{"compound": "Co(CH₂CHCH₂)(CO)₃(ads) → Co(CH₂CHCH)(CO)₃(ads) + H(ads) on Si-terminated CoSi₂(111), N(CH₃)₂-precovered at 2.7 nm⁻²", "system": "supercell area of 1.49 nm²", "method": "harmonic transition-state theory on optB88-vdW//rev-vdW-DF2", "remark": "the same calculation in rev-vdW-DF2 missed its lab check on clean surfaces' barriers; any barrier to entering the layer is left out; may be too fast, as any rise to the separated fragments isn't counted", "log10 of the reaction probability per collision from the gas (300 °C, if the layer doesn't block it)": -0.6}
{"compound": "the reaction HI* → H* + I* on Mo(110) precovered with 1.7 C6H6 per nm²", "system": "1.75 nm² cell", "method": "harmonic transition-state theory on r²SCAN+rVV10//rev-vdW-DF2", "remark": "the same calculation in rev-vdW-DF2 missed its lab check on clean surfaces' barriers; any barrier to entering the layer is left out", "log10 of the reaction probability per collision from the gas (300 °C, if the layer doesn't block it)": 0.0}
{"compound": "Ir(acac)3* → Ir(CH₃C(O)CC(CH₃)O)(acac)2* + H* on CH₃-modified Ir(211) (CH₃ coverage 5.5 nm⁻²)", "system": "1.82 nm² cell, acac: acetylacetonate", "method": "harmonic transition-state theory on RPBE//rev-vdW-DF2", "remark": "any barrier to entering the layer is left out; may be too fast, as any rise to the separated fragments isn't counted", "log10 of the reaction probability per collision from the gas (300 °C, if the layer doesn't block it)": -43.0}
{"compound": "the reaction Mo(CO)6* → Mo(CO)5* + CO* on Si-terminated tetragonal MoSi2(112) precovered with 19.4 Mo per nm²", "system": "1.65 nm² cell", "method": "harmonic transition-state theory on r²SCAN+rVV10//rev-vdW-DF2", "remark": "the same calculation in rev-vdW-DF2 missed its lab check on clean surfaces' barriers; only an estimate, as no saddle converged; may be too fast, as any rise to the separated fragments isn't counted", "log10 of the reaction probability per collision from the gas (300 °C)": 0.0}
{"compound": "reaction Ru(hfac)2(CO)2* → Ru(hfac)2(CO)* + CO* on Ru(0001) precovered with 12.6 Si per nm²", "system": "1.59 nm² cell, hfac: hexafluoroacetylacetonate", "method": "harmonic transition-state theory on optB88-vdW//rev-vdW-DF2", "remark": "the same calculation in rev-vdW-DF2 missed its lab check on clean surfaces' barriers; the layer has a lower arrangement that the search missed; the surface itself rearranges; the search may have missed a lower arrangement of the layer; may be too fast, as any rise to the separated fragments isn't counted", "log10 of the reaction probability per collision from the gas (300 °C)": -3.2}
{"compound": "the reaction AlH3(N(CH3)3)* → AlH2(N(CH3)3)* + H* on Al-terminated RuAl(100) precovered with 5.6 Cl per nm²", "system": "1.07 nm² cell", "method": "harmonic transition-state theory on r²SCAN+rVV10//rev-vdW-DF2", "remark": "the same calculation in rev-vdW-DF2 missed its lab check on clean surfaces' barriers; the search may have missed a lower arrangement of the layer; any barrier to entering the layer is left out; may be too fast, as any rise to the separated fragments isn't counted", "log10 of the reaction probability per collision from the gas (300 °C, if the layer doesn't block it)": 0.0}
{"compound": "reaction SiH3CH3* → SiH2CH3* + H* on Si-terminated IrSi(011) (axes b < a < c) precovered with 2.5 CH2CHCH2 per nm²", "system": "supercell area of 1.57 nm²", "method": "harmonic transition-state theory on optB88-vdW//rev-vdW-DF2", "remark": "the same calculation in rev-vdW-DF2 missed its lab check on clean surfaces' barriers; any barrier to entering the layer is left out", "log10 of the reaction probability per collision from the gas (300 °C, if the layer doesn't block it)": -3.5}
{"compound": "the reaction ScCp3* → ScCp2* + (Cp)* on Al/Sc-terminated Al3Sc(111) precovered with 6.9 H per nm²", "system": "2.03 nm² cell", "method": "harmonic transition-state theory on optB88-vdW//rev-vdW-DF2", "remark": "the same calculation in rev-vdW-DF2 missed its lab check on clean surfaces' barriers; the surface itself rearranges; the search may have missed a lower arrangement of the layer; any barrier to entering the layer is left out; only an estimate, as no saddle converged; may be too fast, as any rise to the separated fragments isn't counted", "log10 of the reaction probability per collision from the gas (300 °C, if the layer doesn't block it)": 0.0}